1. H3PO4-assisted Si(NH2)2(OH)-NHSiH3 + H2O reaction (aqueous Si–N cleavage, silicon nitride cluster model), explicit solvation by 3 further H2O, 1 mol dm⁻³ etchant, by an associative mechanism: LC-ωPBE-D3(BJ)/SMD//B3LYP-D4 (remark: this method missed its lab check) G_rel of the reactant complex (RC) at 25 °C, with the infinitely separated reactants set to zero -14.5 kJ mol⁻¹, relative Gibbs energy of intermediate 1 (adduct, 25 °C, separated reactants = 0) -47.2 kJ mol⁻¹, Gibbs energy ΔG at 25 °C of transition state 2 (2 hydrogen transfers) referenced to infinitely separated reactants -35.3 kJ mol⁻¹, ΔG(separated reactants → adduct Int2) at 25 °C -67.9 kJ mol⁻¹, ΔG‡ for Si-O bond formation via TS3 measured from the separated reactants at 25 °C -33.2 kJ mol⁻¹, ΔG(separated reactants → adduct IM3) at 25 °C -47.4 kJ mol⁻¹
2. dissociative attachment reaction e⁻ + [MgF2]2(g) → MgF2⁻(g) + MgF2(g): PBE0-D3(BJ)//ωB97X-D3(BJ) (remark: not checked against measurements) thermochemical threshold at 0 K 1.69 eV
3. gas-phase electron-impact dissociative ionization V(SiH3)Cl3 + e⁻ → Cl⁺ + V(SiH3)Cl2 + 2e⁻: CCSD(T)//ωB97X-D3(BJ) (remark: not checked against measurements; some of this molecule's thresholds have a large triples correction) thermochemical threshold at 0 K 16.53 eV
4. gas-phase reaction Ta(NEt)(OH)3 → Ta(NEt)(OH)2 + OH: a collision-limit estimate on CCSD(T)//PBE0-D3(BJ) (remark: not checked against measurements) log10 of the upper-bound first-order rate constant (s⁻¹) in the high-pressure limit at 200 °C -38.8, log10 of the upper-bound first-order rate constant (s⁻¹) in the high-pressure limit at 300 °C -28.8, log10 of the upper-bound first-order rate constant (s⁻¹) in the high-pressure limit at 400 °C -21.8
5. gaseous HfH(NMe2), name: (dimethylamido)hydridohafnium: ωB97X-D3(BJ) hafnium–hydrogen distance (centre to ligand) 1.860 Å, Hf–N separation 1.987 Å, H–Hf–N angle 129 °
6. O interstitial in an electrode/dielectric/electrode stack of (010)-oriented monoclinic HfO2 between W(110), N = 9.4×10¹³ cm⁻², 1.7 Å from the electrode's outermost plane at interface 1: r²SCAN (remark: one site in one model; not checked against measurements) formation energy with EF at the electrode Fermi level, relative to O2 molecules -5.07 eV
7. amorphous HfO2 film on amorphous SiO2, Si atom (bonded to 4 O at 1.57 to 1.74 Å; 2.2 Å from the defect's centre; 1.6 Å into the amorphous SiO2 from the interface) at an O vacancy (charge +2; 3.1 Å into the amorphous SiO2 from the interface) in a stack: r²SCAN ΔSCF on HSE06 geometries (remark: atoms' shifts narrowly missed their lab check; one small model of the interface; includes a wider rearrangement of the stack; the frozen core made Si's shifts 12% too large in test molecules; not converged with the cell's size) ΔEB(Si 2p) referenced to the average line position inside the a-SiO2 layer without the defect 0.67 eV
8. an extra Ru atom in organosilicate glass (SiCOH) with one methyl group to three Si, charge -1, Fermi level at mid-gap, mean over cells' lowest sites: DD-PBE0 on r²SCAN geometries (remark: not checked against measurements; the glass is a bond-switching model) solution energy relative to an isolated Ru atom 1.90 eV
9. gas-phase reaction Al(iPr-amd)(C2H5)2 → AlH(iPr-amd)(C2H5) + C2H4, iPr-amd: N,N'-diisopropylacetamidinate: transition-state theory on ωB97M-V//PBE0-D3(BJ) with Lindemann falloff (remark: this method missed its lab check on main-group rates) log10 of the rate coefficient in s⁻¹ at 300 °C with N2 as bath gas at 100 Pa -7.0
10. gas-phase reaction Ba(NEt2)2 → BaH(NEt2) + EtN=CHMe: transition-state theory on ωB97M-V//PBE0-D3(BJ) (remark: not checked against measurements; the saddle lies below the separated products) common logarithm of the unimolecular rate coefficient in the high-pressure limit (s⁻¹), 200 °C 3.0, common logarithm of the unimolecular rate coefficient in the high-pressure limit (s⁻¹), 300 °C 5.3, common logarithm of the unimolecular rate coefficient in the high-pressure limit (s⁻¹), 400 °C 6.5
11. gaseous IrI(CO), name: carbonyliodoiridium: binary-encounter-Bethe (BEB) theory on Hartree-Fock orbitals with an ωB97M-V threshold (remark: not checked against measurements; Hartree-Fock's electronic state may differ from DFT's; a ground state's spin is unsure) total ionization cross section at an incident electron energy of 70 eV 13.4 Å², total ionization cross section at an incident electron energy of 100 eV 12.8 Å², total ionization cross section at an incident electron energy of 200 eV 10.0 Å², total ionization cross section at an incident electron energy of 500 eV 5.88 Å², total ionization cross section at an incident electron energy of 1000 eV 3.57 Å²
12. a 5-atom Co cluster on Ru(0001), with a quarter layer of O in hcp hollows (2×2), lowest form found, unreacted with the surface: r²SCAN+rVV10 (remark: this method missed its lab check; a larger cell may hold a lower, longer shape; rests on an intact structure that is metastable against reacting with the surface; the slab's magnetism may be an artefact) detachment energy of one atom to an isolated adatom 0.54 eV
13. ZnGaInO4 (space group P2/m), Hf_In-O_i associate, cation-ordered structure, lowest-energy configuration for each charge state: HSE06 (remark: the supercell may bias an open shell's anisotropy; not checked against measurements) strain derivative of the defect formation energy, dE_f/dε, for biaxial tension in the (001) plane, q = +2, EF at the VBM 140 meV/%, first derivative of the defect formation energy with respect to tensile strain, [100] uniaxial stress, q = +2, Fermi level pinned at the top of the valence band -8 meV/%
14. tetragonal (P42/nmc) Hf0.5Zr0.5O2 with Al on 12.5% of the cation sites, Ge on 6.25% of the cation sites and compensating vacancies on 3.12% of the O sites, stress-free, one quasi-random Hf13Zr13Al4Ge2O62 cell: r²SCAN+rVV10 (remark: the tetragonal cell is distorted, and is tetragonal only on average) Bader charge of Al (average) 2.59 e, Bader charge of Hf (average) 2.73 e, Bader charge of Zr (average) 2.69 e, Bader charge of Ge (average) 2.51 e, Bader charge of O (average) -1.38 e
15. O2 adsorbed on dried amorphous SiO2, with strained, exposed Si and 1.4 free OH per nm², coverage 0.69 per nm², intact: r²SCAN+rVV10 (remark: one small patch, and a learned potential made the glass; the surface is metastable, as it has a lower form) net charge of the adsorbed species by Bader partitioning -0.01 e, adsorbate-induced shift of the vacuum level 0.02 eV, absolute net spin population of the adsorbate from Hirshfeld analysis 1.97 μB
16. the gas-phase dissociative electron attachment e⁻ + GaMe3(SMe2) → GaMe2(SMe2) + CH3⁻: ωB97M-V//ωB97X-D3(BJ) (remark: not checked against measurements) thermochemical threshold at 0 K 3.25 eV
17. bcc W Σ3 (112)[1-10] symmetric tilt grain boundary containing F solute, W-site substitution at the site of greatest compression, GB area per solute 0.74 nm²: r²SCAN (remark: this method missed its lab check) segregation energy relative to a substitutional site in bulk W (negative = favorable segregation) -0.52 eV
18. theta-Al2Cu, Ge_Al: PBEsol (remark: not checked against measurements) defect relaxation volume 0.9 Å3, rate of change of formation energy with (001) in-plane biaxial tensile strain 16 meV/%, strain derivative of the defect formation energy under uniaxial tension along [100] 5 meV/%
19. α-Al2O3 (space group R-3c), Rh_Al, spin-polarized, total moment 1 μB at charge state -3 and 0 μB at charge state -4: DD-r²SCAN (remark: one charge is never the lowest (negative U); an unsure charge correction; such values missed their lab check) structural relaxation energy of the q = -3 state from the atomic positions of the q = -4 state 1.88 eV, Huang–Rhys factor in charge state -3, starting from the geometry of charge state -4 62, effective phonon energy ħΩ in charge state -3, along the -3/-4 configuration coordinate 26 meV, structural relaxation energy of the q = -4 state from the atomic positions of the q = -3 state 1.83 eV, Huang–Rhys factor in charge state -4, starting from the geometry of charge state -3 51, effective phonon energy ħΩ in charge state -4, along the -3/-4 configuration coordinate 30 meV
20. H–Si(100)(2×1) with one Si–H bond per dimer atom, C atom (in C5H6F3O2; bonded to 2 C and O) of reacted trifluoroacetylacetone (enol) (turned into C5H6F3O2 (with H from the slab, on Si)), adsorbed at a surface density of 0.85 × 10¹⁴ per cm²: r²SCAN+rVV10 (remark: other products may be lower) C-C bond length (min) 1.34 Å, max. C-C bond distance 1.49 Å, bond distance R(C–O) 1.35 Å, height above the topmost non-hydrogen atom of the adsorbate-free surface 4.0 Å
21. an O vacancy in amorphous In-Ga-Zn oxide (In:Ga:Zn = 2:1:1), 171-atom sample no. 4, Fermi level at the conduction band minimum, against ½O2: HISS (remark: a learned potential made the glass; not checked against measurements) site-minimum formation energy, charge 0 2.85 eV
22. reaction Co(EtCp)* → Co* + (EtCp)* on Al/Co-terminated CoAl(110): harmonic transition-state theory on optB88-vdW//rev-vdW-DF2 (remark: the same calculation in rev-vdW-DF2 missed its lab check on barriers; DFT didn't follow the whole path) log10 k_fwd (s⁻¹) at 200 °C -3.0, log10 k_fwd (s⁻¹) at 300 °C -0.3, log10 k_fwd (s⁻¹) at 400 °C 1.5
23. first transition state of the Si-N bond-breaking wet-etch reaction of Si(NH2)2F-NH2 (SiN_x cluster model) with aqueous OH⁻, 3 further explicit waters, etchant at 1 mol/L, associative path; at this point: Si-O forms and H transfer: B3LYP-D4/C-PCM Si-N bond distance (bond to the leaving group) 1.714 Å, magnitude of the unstable-mode frequency 80 cm-1, silicon–oxygen separation along the forming bond 2.635 Å, angle of the bond being formed to the leaving-group bond 80 °
24. fluorite CaF2, N_F: HSE06 nearest-neighbour N–F distance, charge state +4 1.35 Å, distance of the N atom from the lattice site, charge +4 0.36 Å, nearest-neighbour N–F distance, charge state +3 1.34 Å, distance of the N atom from the lattice site, charge +3 0.18 Å, nearest-neighbour N–F distance, charge state +2 1.48 Å, distance of the N atom from the lattice site, charge +2 0.40 Å